{"formula": "clean (100) facet of the cubic polymorph of TaN (distorted structure)", "case": "surface Ta atom (bonded to 5 N, and to C of the adsorbate; 0.4 Å below the adsorbate-free surface's top heavy atom; one of 2 alike) beside intact adsorbed W(CO)6, surface coverage 0.65 nm⁻²", "xc": "r2SCAN ΔSCF on r2SCAN+rVV10 geometries", "remark": "its lab check passed, but had no case like this; the thin slab distorts; the surface is metastable, as it has a lower form; a lower magnetic state wasn't used; the slab is probably too thin, so it may be 0.4 eV off", "core-level Ta 4f7/2 binding-energy shift (relative to the substrate's own line) [eV]": -0.50, "initial-state part of the Ta 4f7/2 shift (relative to the substrate's own line) [eV]": -0.60, "final-state (screening) part of the Ta 4f7/2 shift (relative to the substrate's own line) [eV]": 0.10}